* aqueous-phase silicon–nitrogen bond hydrolysis assisted by NH3 in silicon nitride modeled as the Si(NH2)2F-NHSiH3 cluster, explicit solvation by 3 further H2O, 1 mol dm⁻³ etchant, by an associative mechanism: r2SCAN-D4/SMD//B3LYP-D4 (remark: this method missed its lab check) Gibbs free energy of the fourth intermediate (adduct) relative to the separated reactants at 25 °C 4.0 kJ mol⁻¹, Gibbs energy at 25 °C of the fifth transition state, in which the silicon–nitrogen bond breaks, measured from the separate reactants 17.9 kJ mol⁻¹, ΔG(separated reactants → product complex) at 25 °C -49.1 kJ mol⁻¹
* amorphous In2O3, In atom (bonded to 5 O and 1 H; to 5 O without the defect; 2.03 Å from the defect) at interstitial H (charge -1; as H on metal; nearest metals In at 1.8 Å, In at 2.0 Å, In at 3.1 Å, In at 3.4 Å and In at 3.4 Å): r2SCAN meta-GGA (remark: not checked against measurements; a learned potential made the glass; usually not the lowest form at this charge; includes a lasting rearrangement of the glass; without the cell's charged background, about 0.2 eV higher per unit of positive charge; with the core hole its sign may differ) initial-state In 1s core-level shift (CLS) from the mean In binding energy in the defect-free film 0.10 eV, initial-state In 1s core-level binding energy shift relative to the same atom in the defect-free structure 0.05 eV
* clean W(110), N atom (in NH; bonded to H, and to 3 W of the surface) of reacted NH2 (split into NH (on W) and H (on W)), coverage 0.88 × 10¹⁴ cm⁻²: r2SCAN on r2SCAN+rVV10 geometries (remark: other products may be lower) ground-state Bader charge of N -1.46 e, final-state Bader charge of N, including the core-hole charge -1.34 e, Bader electron gain ΔN of the adsorbate in response to core ionization (overestimates the transferred charge) 0.69
* amorphous SiO2 surface with 4.1 OH groups per nm², band of the O-H stretch of hydrogen-bonded OH bonded to Si (one mode per cell) at the reacting site before the step O-H* + O-MoCl4* → (O)2MoCl3* + HCl (earlier: MoCl5 binds at O-H and loses Cl as HCl), 1.5 nm² per periodic cell: DFT (PBEsol) (remark: not checked against measurements; one small patch, and a learned potential made the glass) IR intensity per cell with the field normal to the surface 6.0 km/mol
* amorphous AlF3, reaction Al* + 3 F* + 2 Al(CH3)3(g) → Al vacancy + 3 AlF(CH3)2(g) at a top Al atom (originally bonded to 5 F), 1.39 nm² slab cell: rev-vdW-DF2//r2SCAN+rVV10 (remark: r2SCAN+rVV10 missed its lab check on which materials etch; one site of one small amorphous model) ΔE_overall per atom removed 3.11 eV
* atomic I adsorbed on Al-terminated θ-CuAl2(001) precovered with 10.9 F per nm², slab cell with a surface area of 1.46 nm²: rev-vdW-DF2 (remark: this method missed its lab check on clean surfaces; the surface itself rearranges; the layer has a lower arrangement that the search missed; the search may have missed a lower arrangement of the layer; may include a further rebuilding of the surface) E_ads (negative if bound) -3.05 eV, shift in adsorption energy vs. the clean surface (positive if weaker) -0.21 eV
* the aqueous cleavage of the Ge-Si bond of GeH3-SiH3 (a cluster model of SiGe) by F⁻, 3 further explicit waters, etchant at 1 mol/L, direct path with no adduct: B3LYP-D4/C-PCM (remark: this method missed its lab check; ωB97M-V's barriers for Ge and SiGe are far above those from measured etch rates) free energy difference at 25 °C between the two points that fix the ωB97M-V barrier (upper minus lower) 174.0 kJ mol⁻¹
* NiZr2P2 (space group No. 194), r2SCAN-relaxed structure: PBEsol + Boltzmann transport with a constant relaxation time (remark: the same calculation in r2SCAN missed its lab check on Hall coefficients for a constant mean free path) ordinary R_H (B ∥ a, B → 0, 295 K) -26.1 ×10⁻¹⁰ m³/C, 295 K low-field ordinary Hall coefficient (B along c, electrons negative, holes positive) -23.7 ×10⁻¹⁰ m³/C, ordinary ⟨R_H⟩ (295 K, B → 0, orientation average) -25.3 ×10⁻¹⁰ m³/C
* Al(CH3)I2 adsorbed on Mo(110): detailed balance with unit sticking on rev-vdW-DF2 (remark: this method missed its lab check on binding energies; a bond is so stretched that an adsorbate may be little more than its pieces; a pose with a barely broken bond is lower; some starts fell apart, so it may be short-lived) log10(k_des/s⁻¹) at 200 °C -25.9, log10(k_des/s⁻¹) at 300 °C -18.3, log10(k_des/s⁻¹) at 400 °C -13.1
* amorphous Si3N4 with 4.3×10¹⁴ cm⁻² NH2 and 4.3×10¹⁴ cm⁻² NH, reaction [C5H7O2]* + Ti(NMe2)4 → NMe2* + [C5H7O2]Ti(NMe2)3 (Ti(NMe2)4 = tetrakis(dimethylamido)titanium) at a full inhibitor layer of acetylacetone (enol) (bound by Hacac + NH2* → C5H7O2* + NH3; 3.4 per nm²), 1.16 nm² supercell, gas pressure 10 Pa: transition-state theory on r2SCAN+rVV10 (remark: not checked against measurements; from a constrained structure, not a true saddle; its edge-sharing tetrahedra may be unusually reactive; one patch of a glass that a learned potential made; the final products' energy is unknown; the slab has a lower form; with estimated vibrations) log10(net TOF / s⁻¹) at 150 °C, without competing reactions -59.4, log10(net TOF / s⁻¹) at 250 °C, without competing reactions -48.8, log10(net TOF / s⁻¹) at 350 °C, without competing reactions -41.6
* gaseous SbH2(SH), name: dihydrido(sulfanyl)antimony: ωB97M-V//ωB97X-D3(BJ) (remark: not checked against measurements) IP_vert 9.56 eV, adiabatic ionization energy 8.95 eV, adiabatic EA 0.48 eV, anion vertical electron detachment energy (VEDE) 1.29 eV
* amorphous Ga-Zn oxide (Ga:Zn = 5:1), O atom (bonded to 2 Ga and 1 Zn; 3.10 Å from the defect) at an O vacancy (charge +2; the missing O was bonded to 1 Ga and 2 Zn; nearest metals Ga at 2.3 Å, Zn at 2.9 Å, Ga at 2.9 Å, Zn at 2.9 Å and Ga at 3.3 Å): r2SCAN meta-GGA (remark: such values missed their lab check; a learned potential made the glass) nuclear quadrupole coupling constant C_Q of ¹⁷O 6.71 MHz, quadrupolar asymmetry parameter η_Q 0.54
* AlY (space group No. 221), r2SCAN-relaxed structure: LAK + Boltzmann transport with a constant mean free path (remark: the same calculation in r2SCAN missed its lab check) weak-field ordinary Hall coefficient at 295 K -2.89 ×10⁻¹⁰ m³/C
* clean TiN(100), reaction Ru(PhEt)(Et-chd) → Ru(PhEt)* + Et-chd* (Ru(PhEt)(Et-chd) = (1-ethyl-1,4-cyclohexadiene)(ethylbenzene)ruthenium) at a full inhibitor layer of bis(dimethylamino)dimethylsilane (bound by SiMe2(NMe2)2 → SiC4H12N* + C2H6N*; 1.1 per nm²), less one molecule per cell,, 1.78 nm² supercell, gas pressure 10 Pa: transition-state theory on r2SCAN+rVV10 (remark: not checked against measurements; from a constrained structure, not a true saddle; its electronic state is in doubt; with estimated vibrations) Arrhenius activation energy E_a with the adsorbed state as initial state, T = 250 °C 0.83 eV, log10 of the prefactor of the reaction from the adsorbed state in s⁻¹ at 250 °C 13.1, log10 k_fwd (k_fwd in s⁻¹, adsorbed reactant) at 250 °C 5.1, log10 of the reverse rate constant in s⁻¹ at 250 °C -3.6, base-10 logarithm of the reactive sticking coefficient, 250 °C -1.5
* bare Co(0001), tricarbonyl(trimethylenemethane)ruthenium adsorbed on a full inhibitor layer of acetylacetone (enol) (bound by Hacac → C5H7O2* + ½ H2; 2.7 per nm²), 1.47 nm² cell, gas at 10 Pa: transition-state theory on optB88-vdW//r2SCAN+rVV10 (remark: not checked against measurements; with estimated vibrations) base-10 logarithm of the equilibrium fractional coverage of the intact adsorbate at 250 °C, without reactions -8.4
* low-k OSG hydrolysis in water with HF assisting (cluster Si(OSiH3)2(CH3)-OSiH3, Si-O bond broken), 3 additional explicit water molecules, 1 M etchant, associative pathway, not the lowest path found: PBE0-D3(BJ)/SMD//B3LYP-D4 (remark: this method missed its lab check) Gibbs energy of activation at 25 °C taken as the largest increase from the reactants or any preceding minimum 105.2 kJ mol⁻¹
* Cu substituting for Al at the Σ3 (112)[1-10] symmetric tilt grain boundary in L12 Al3Sc, 1.22 solute atoms per nm²: LAK + Landauer transport (remark: the same calculation in r2SCAN missed its lab check on pure metals' clean boundaries; the solute hardly binds there; the solute's site lies off the boundary plane; may not be converged) ΔRA relative to the clean boundary 0.21 fΩ m², Sharvin-corrected specific resistance 1.98 fΩ m², mean electron reflectivity 52.7 %, Landauer–Büttiker conductance per unit area 0.2653 ×10¹⁵ S/m²
* InGaZnO4 (space group P2/m), N on O's site next to Si on Ga's site, Ga and Zn ordered in rows, charge 0, C1 symmetry, local vibrational mode: the highest of 4, shared by the defect's N and Si: RPBE at r2SCAN's lattice (remark: its lab check passed, but had no case like this) harmonic frequency 915 cm^-1
* tetragonal (P42/nmc) Hf0.5Zr0.5O2 with Ca on 6.25% of the cation sites and compensating vacancies on 3.12% of the O sites, clamped to the polar phase's (111) plane at 0% biaxial strain, in its own lowest orientation, one quasi-random Hf15Zr15Ca2O62 cell: DFT (PBEsol) (remark: not checked against measurements; the tetragonal cell is distorted, and is tetragonal only on average) calculated bandgap (counting any defect levels) 3.9 eV
* LaRhIn5 (space group P4/mmm), r2SCAN structure: r2SCAN+SOC resistivity–mean free path product for transport along a, constant-λ approximation 16.8 ×10⁻¹⁶ Ω m², resistivity–mean free path product for transport along c, constant-λ approximation 25.4 ×10⁻¹⁶ Ω m², ρ_0λ from the directionally averaged conductivity in the constant-mean-free-path approximation 18.9 ×10⁻¹⁶ Ω m²
* reaction Ir(CH3NC(CH2)NCH3)* → Ir* + CH3NC(CH2)NCH3* on Si-terminated IrSi(011) (axes b < a < c): rev-vdW-DF2 r(Ir···N) of the scissile bond in the transition structure 3.10 angstrom, ν‡ (magnitude of the imaginary frequency, fixed slab) 47 cm^-1, net QTAIM charge on the adsorbate in the transition state -2.04 e, ZPE correction to E_a,fwd -0.03 eV
* dissociation step c-CH(O)CHCHCHCH(ad) → c-C5H5(ad) + O(ad) on nickel (111): optB88-vdW//rev-vdW-DF2 (remark: not checked against measurements) reaction energy with each species adsorbed separately -1.05 eV
* amorphous In-Ga-Zn-O (In:Ga:Zn = 2:1:1), Zn atom (bonded to 4 O; 2.40 Å from the defect) at interstitial H (charge -1; as H on metal; nearest metals Ga at 1.6 Å, Zn at 2.4 Å, In at 2.7 Å, In at 3.3 Å and In at 3.3 Å): HSE06 on r2SCAN geometries (remark: such values missed their lab check; a learned potential made the glass; usually not the lowest form at this charge) ⁶⁷Zn NMR quadrupolar coupling parameter C_Q -26.0 MHz
* SiCl3N(CH3)2 on Ru/Si-terminated RuSi(110) (CsCl prototype): r2SCAN+rVV10//rev-vdW-DF2 (remark: the same calculation in rev-vdW-DF2 missed its lab check on binding energies) harmonic-oscillator adsorption free energy at 10 Pa, 200 °C 0.44 eV, harmonic-oscillator adsorption free energy at 10 Pa, 300 °C 0.71 eV, harmonic-oscillator adsorption free energy at 10 Pa, 400 °C 0.97 eV
* a free-standing (110) film of 8 cation layers cut from tetragonal (P42/nmc) HfO2, indexed on a 3.6 × 3.6 × 5.2 Å cell, with 2 H2O taken up on each face per 26 Å² cell: LDA on r2SCAN+rVV10 geometries (remark: not checked against measurements; it may have no barrier to the lower form; sensitive to the arrangement of H; only metastable) absolute vacuum-level difference between the two surfaces 0.00 eV
* the gas-phase ion-pair formation e⁻ + As(SH)2 → As(SH)⁺ + SH⁻ + e⁻: ωB97M-V//ωB97X-D3(BJ) (remark: not checked against measurements) thermochemical threshold E_th(0 K) 8.39 eV
* clean RuAl(110), surface Al atom (bonded to 6 Ru and 2 Al, and to F of the adsorbate; 0.1 Å above the adsorbate-free surface's top heavy atom) beside reacted SF6 (split into F3S (on Ru), 2 × F (on Al and Ru) and F (on Al)), coverage 1.00 × 10¹⁴ cm⁻²: r2SCAN on r2SCAN+rVV10 geometries (remark: other products may be lower) ground-state Bader charge of Al 1.91 e, final-state Bader charge of Al, including the core-hole charge 0.73 e
* amorphous In-Ga-Zn-O (In:Ga:Zn = 1:4:1), O atom (bonded to 1 In and 2 Ga; 3.85 Å from the defect) at an O vacancy holding one H (charge -1; as H on metal; the missing O was bonded to 1 In and 2 Ga; nearest metals Ga at 1.5 Å, In at 1.6 Å, Ga at 2.3 Å, Ga at 3.3 Å and Zn at 3.6 Å): HSE06 on r2SCAN geometries (remark: such values missed their lab check; a learned potential made the glass; metals trap two of the electrons, and in HSE06 such forms are almost never as stable as charge +1) nuclear quadrupole coupling constant C_Q of ¹⁷O 7.18 MHz
* cyclo[C(CHCH)CHCHCHCH]* + O* → cyclo[C(CHC)CHCHCHCH]* + OH* on Ru(10-11): RPBE//rev-vdW-DF2 (remark: not checked against measurements) reaction energy with each species adsorbed separately 0.22 eV
* Nb dopant on the Ga sublattice at the (21-30)-plane 180° domain wall in wurtzite GaN, IDB* with kinks 2.5 u.c. apart, migration step = shift of the existing kinks, q = +2, A_wall = 87 Å² per defect: r2SCAN on r2SCAN+rVV10 geometries (remark: not checked against measurements) E_b of the pristine domain wall (same wall area) 1.135 eV
* gaseous TeCl3, name: tellurium trichloride: ωB97M-V//ωB97X-D3(BJ) Te 5p contribution to the orbital occupied by the extra electron at the optimized anion geometry 74 %, Cl 3p contribution to the orbital occupied by the extra electron at the optimized anion geometry 25 %, rms radius of the added electron's orbital at the anion equilibrium geometry 1.9 angstrom
* (100)-oriented Si0.5Ge0.5 with every surface dimer passivated as Si–OH and Ge–H, on alternate sides of the dimer row, etch step (*Ge)(*GeH)(*Si)Si(OH) + H2O(g) → (*GeH)(*Si)Si(OH)2 + *GeH (H2O breaking the Si-Ge back bond), Si site, nearest neighbors before the step: O 1.66 Å, Si 2.36 Å, Ge 2.39 Å, Ge 2.47 Å, bond broken: 2.39 Å, cell area: 1.22 nm²: HSE06-D3(BJ)//r2SCAN+rVV10 (remark: r2SCAN+rVV10 missed its lab check on barriers; one random arrangement of the alloy) activation energy from the adsorbed state 1.61 eV, transition-state energy relative to the separated reactants 0.96 eV, E_a,rev 1.10 eV